CH3 adsorbed on Ir(111) precovered with 2.5 Me-amd per nm², 1.61 nm² cell, Me-amd: N,N'-dimethylacetamidinate
functional: RPBE//rev-vdW-DF2
remark: the same calculation in rev-vdW-DF2 missed its lab check on clean surfaces; the clean surface's cell may differ in width
adsorption energy difference from the bare surface (positive if weaker): 0.26 eV